Calculated properties

Crystal & Space group & Case & Theory & Result \\
\hline
AgCd$_{2}$AlSe$_{4}$ & No. 1 & P1 order with 54% unlike pairs & HSE06 & energy relative to the Cm order 13.72 meV/atom \\
ordered RbSr$_{0.5}$Ca$_{0.5}$As$_{0.5}$P$_{0.5}$ & No. 6 & -1.5% uniaxial strain along [100] & HSE06 & volume 36.2 Å³/atom \\